First-principles data

tetragonal Y4CS3 in I4/mmm, #139, nitrogen replacing sulfur (N_{S}) (site 1 of 2), 1/12 substitution by r2SCAN => substitution energy 1.61 eV
6H-BaRuO3 in P63/mmc, Y substituting for Ba (site 1 of 2), 1 in 6 by r2SCAN => substitution energy -0.98 eV
hexagonal scandium monotelluride in P63/mmc, #194, manganese replacing scandium (Mn_{Sc}), 1/16 substitution by HSE06 => substitution energy 1.39 eV
Cu4MnTe4 in I-42m, Fe substituting for Mn, 1 in 4 by PBEsol => substitution energy 0.32 eV